Simulation summary

Q: What does r2SCAN+rVV10 give for the (211) surface of LiBi (P4/mmm)?
A: The work function is 3.8 eV.

Q: What does r2SCAN+rVV10 give for the (101̄0) Zr₃N₂ surface (R3̄c)?
A: The work function is 3.4 eV.

Task: estimate the r2SCAN result for the (21̄1̄2) Mg₇Tl₂ surface (P3̄1m).
Answer: work function 3.7 eV

Q: What does r2SCAN give for the (101) La₄Zn₃Bi₈ surface (I4̄2m)?
A: The work function is 3.7 eV.

Task: estimate the r2SCAN result for the (310) Tm₅Rh₄Ge₁₀ surface (P4/mbm).
Answer: work function 4.6 eV

Q: What does r2SCAN give for the (310) NaAg₄Ga₂ surface (P4₂/mnm)?
A: The work function is 3.8 eV.

Q: What does r2SCAN+rVV10 give for the (001) Ba₂CuS₂Br₂ surface (I4/mmm)?
A: The work function is 4.7 eV.

Q: What does r2SCAN give for the (112) Fe₅Ge₂B surface (I4/mcm)?
A: The work function is 4.5 eV.

Q: What does r2SCAN+rVV10 give for the (110) In₂SbTe surface (P4/mmm)?
A: The work function is 4.5 eV.

Q: What does r2SCAN give for the (202̄5) Zr₂NiAl₃ surface (R3̄m)?
A: The work function is 3.9 eV.

Task: estimate the r2SCAN result for the (112) HfNb₂Mo surface (Immm).
Answer: work function 4.5 eV

Task: estimate the r2SCAN result for the (001) LaMn₂Si₂ surface (I4/mmm).
Answer: work function 2.2 eV

Q: What does PBEsol give for the (11-21) surface of LaPd5 (P6/mmm)?
A: The work function is 4.4 eV.

Task: estimate the r2SCAN result for the (111) Li₂La₂Si₃ surface (Cmcm).
Answer: work function 2.8 eV

Task: estimate the PBEsol result for the (311̄) Nb₂Cr₂C₃ surface (C2/m) (no spin).
Answer: work function 4.1 eV

Q: What does r2SCAN+rVV10 give for the (114) Pd₅Cd₂In surface (I4/mmm)?
A: The work function is 4.7 eV.